* WC$_{2}$ (No. 194), on the lattice of WB2: PBEsol average nearest-neighbour interatomic distance 1.939 Å, average nearest-neighbor distance at the 3-coordinate C site 1.863 Å
* ScSnSbS4, sheet: r2SCAN orientationally averaged effective hole mass (harmonic average) 0.336 m0
* LN (No. 14), +3% uniaxial strain along [010]: PBEsol strain energy 3.686 meV atom⁻¹, stress along the uniaxial loading direction (positive for tension) 3.437 GPa
* Re3Fe3Pt2 (Amm2), -3% uniaxial strain along [001]: PET-OMat-S (machine-learned potential) strain energy 11.75 meV atom⁻¹, stress along the uniaxial loading direction (positive for tension) -9.535 GPa